Computed values

Formula  Symmetry  Theory  Bulk resistivity times mean free path along the axis where the product is largest [×10⁻¹⁶ Ω m²]
monoclinic SrPt₃In₆ intermetallic  P2₁/m, #11  r2SCAN meta-GGA  27.6